Hf2Au (I4/mmm, no. 139), -0.75% biaxial strain in the (001) plane / PET-MAD-S 1.6 (machine-learned potential) (remark: without LO-TO splitting) / ω_max(Γ): 155 cm^-1
AlGaF6 (R-3), +2.25% biaxial strain in the (0001) plane, other dimensions held / PBE (remark: without LO-TO splitting) / ω_max(Γ): 653 cm^-1
InAlPAs (P3m1, no. 156), +1% biaxial strain in the (0001) plane, other dimensions held / SevenNet-0+D3(BJ) (machine-learned potential) (remark: without LO-TO splitting) / ω_max(Γ): 392 cm^-1
ScInAlN3 (P3m1) / PBE (remark: without LO-TO splitting) / ω_max(Γ): 646 cm^-1
TiVO4 (R-3m, no. 166) / CHGNet 0.3.0 (machine-learned potential) (remark: without LO-TO splitting) / ω_max(Γ): 585 cm^-1
Ag2CO3 (C2/m, no. 12), on the lattice of Na2CO3 / PBE (remark: without LO-TO splitting) / ω_max(Γ): 1376 cm^-1
Sm2TiAlO6 (P4/mmm, no. 123) / SevenNet-l3i5 (machine-learned potential) (remark: without LO-TO splitting) / ω_max(Γ): 700 cm^-1
Zr2TiSiO8 (I-4m2, no. 119) / MACE-MPA-0 (machine-learned potential) (remark: without LO-TO splitting) / ω_max(Γ): 901 cm^-1
Ge (Cmcm, no. 63) / Tersoff (force field) (remark: without LO-TO splitting) / ω_max(Γ): 319 cm^-1; vs expt.: Ge (diamond, Fd-3m): highest zone-centre phonon 300.7 cm⁻¹ (single crystal, 298 K, Raman scattering)
Ge2Si3 (C2/m, no. 12) / PET-OMat-S (machine-learned potential) (remark: without LO-TO splitting) / ω_max(Γ): 489 cm^-1
zinc-blende SnGe / PBE (remark: without LO-TO splitting) / ω_max(Γ): 217 cm^-1
CdZnS2 (P-4m2) / PBE (remark: without LO-TO splitting) / ω_max(Γ): 292 cm^-1